First-principles data

When a vacancy of Hf next to interstitial H in HfZrO4 (Pc) (polar orthorhombic phase, Hf and Zr in alternate (001) planes, charge -3, atom: Zr with 7 O at 1.94 to 2.28 Å, 3.4 Å from the defect) is calculated with r2SCAN ΔSCF (remark: such values missed their lab check, which had only other elements), the Zr 3d core-level shift (CLS) referenced to the ideal bulk crystal is -0.73 eV, the initial-state term of ΔEB(Zr 3d) (defective minus perfect crystal) is -0.72 eV and the screening contribution to the Zr 3d binding-energy shift with respect to the pristine crystal is -0.01 eV.